First-principles data

- diamond cubic Si: EDIP (force field) ΔE (vs. I-43m phase) -180.8 meV/atom